PBE gives Cd3SeTe2 (C222) a density of states within about 0.2 eV of the Fermi level of 0.009 states/eV per atom. PBE gives VCrSe2 (C2/m) (+2% biaxial strain in the (001) plane) a lattice constant a of 6.362 Å, a lattice constant b of 3.943 Å, a lattice constant c of 5.882 Å, a density of 5.875 g/cm³, a mean distance to the nearest neighbour of 2.584 Å and a shortest distance from Se to its first shell of neighbours of 2.569 Å. LDA predicts that Al3Co4Si (R3) (biaxially strained by +1.6% in the (0001) plane, cell otherwise fixed) has a net magnetic moment of 0.25 μB/atom. PET-MAD-S 1.6 (machine-learned potential) gives CdMgSSe (P3m1) ((0001) in-plane biaxial strain of +0.75%) a volume of 26.0 Å³/atom. PBE+D3(BJ) gives GaInN2 (P3m1) (remark: without LO-TO splitting) a highest zone-center phonon frequency of 643 cm-1. PBEsol gives CuLaSTe (P21/c) a calculated smallest direct gap of 0.337 eV. PET-OMat-S (machine-learned potential) predicts that AlGa2Sb3 (Imm2) (pressurized to 8 GPa) has a bulk modulus of 81 GPa. PBE gives lithium calcium germanate (I-42m) ((001) in-plane biaxial strain of -1%) (remark: doubtful) a hole mass (harmonic mean over directions) of 1.834 m_e. PET-MAD-S 1.6 (machine-learned potential) predicts that osmium sesquisilicide (Pbcn) ((001) in-plane biaxial strain of +3%) has an energy relative to the unstrained cell of 30.40 meV/atom and a mean in-plane stress, positive in tension of 11.33 GPa. PET-MAD-S 1.6 (machine-learned potential) predicts that RuIrSi4 (R-3m) (+1% biaxial strain in the (0001) plane) (remark: doubtful: it relaxed to a cell whose proportions differ from the given one's by over 8%) has an energy relative to the unstrained cell of 2.392 meV/atom and a mean in-plane stress, positive in tension of 2.369 GPa. PBE gives Ge3Si3Sn2 (R3m) a volume of 25.8 Å³/atom. r²SCAN gives Mn2PAs (P-6m2) a net magnetic moment of 1.40 μB/atom. EAM (force field) gives Pd3AuCu4 (Pmm2) (-1% uniaxial strain along [001]) a volume of 13.7 Å³/atom. GW (G0W0@PBE) gives rhombohedral Al4C3 (R-3m) (+3% uniaxial strain along [0001]) a calculated smallest direct gap of 2.784 eV. CHGNet 0.3.0 (machine-learned potential) predicts that O4TaTi (Cmmm) has a volume of 11.5 Å³/atom. PBE gives BiLi2NbO6 (R3) ((10-10) in-plane biaxial strain of +1%) (remark: doubtful) a hole mass (harmonic mean over directions) of 2.447 m_e. PBEsol predicts that BaO6PbTi2 (Fm-3m) has a lowest optical phonon at the zone centre (negative if imaginary) of -160.3 cm⁻¹, a mean electronic relative permittivity of 7.722, a long-wavelength refractive index (mean over directions) of 2.779 and a birefringence (extraordinary less ordinary index) of 0.000. PBE gives La3O8Re (Cmcm) (remark: doubtful) a mean electron effective mass of 2.54 m_e. PET-MAD-S 1.6 (machine-learned potential) predicts that WC-type molybdenum phosphide ((0001) in-plane biaxial strain of -2.4%) has a lowest optical phonon at the zone centre (negative if imaginary) of 349.2 cm⁻¹. PW91 predicts that elpasolite-type AgCs2F6In has a bulk modulus of 41 GPa. optB88-vdW predicts that MoReTe4 (Cm) (remark: doubtful: it relaxed to a cell whose proportions differ from the given one's by over 8%) has a volume of 27.4 Å³/atom. PBE predicts that Ca2O4S2TiZr (I4mm) (remark: doubtful: it includes the strain energy of another functional's geometry) has a formation energy of -2.72 eV/atom. PBE predicts that Co6NbTa (P4/mmm) (+1.6% [001] uniaxial strain) has a lattice constant a of 3.614 Å, a lattice constant c of 7.379 Å, a density of 10.81 g/cm³, a mean distance to the nearest neighbour of 2.555 Å, a shortest distance from Nb to its first shell of neighbours of 2.555 Å and a longest distance from Nb to its first shell of neighbours of 2.581 Å. LDA gives tetragonal BTO a calculated band gap of 1.75 eV. In experiments on it, the band gap is 3.2 eV (tetragonal, approximate). MACE-MPA-0 (machine-learned potential) gives hexagonal close-packed platinum ((0001) in-plane biaxial strain of +3%) a lowest optical phonon at the zone centre (negative if imaginary) of 19.83 cm⁻¹. PBEsol gives CIn2S (P3m1) ((0001) in-plane biaxial strain of +1%) a lowest optical phonon at the zone centre (negative if imaginary) of 64.90 cm⁻¹. r²SCAN predicts that CaO6SrTi2 (P4/mmm) has a mean electron effective mass of 0.59 m_e. PBE predicts that Mg7Ti (P-6m2) ((0001) in-plane biaxial strain of +0.75%) has a strain normal to the (0001) plane of -0.295 %. PBE+U gives FeO5PSr (C2) a formation energy of -2.64 eV/atom. PET-OMat-S (machine-learned potential) gives C3GeHf3Sn (P3m1) a formation energy of 0.10 eV/atom. r²SCAN gives Pb3ZrTi2O9 (Pm) (+4.5% shear strain between [100] and [010]) a mean distance to the nearest neighbour of 2.007 Å, a shortest distance from Zr to its first shell of neighbours of 1.971 Å and a longest distance from Zr to its first shell of neighbours of 2.408 Å. PBE gives delta′-dititanium nitride (I41/amd) ((001) in-plane biaxial strain of +0.8%) a density of states within about 0.2 eV of the Fermi level of 0.462 states/eV per atom, an energy relative to the unstrained cell of 2.152 meV/atom and a mean in-plane stress, positive in tension of 3.404 GPa.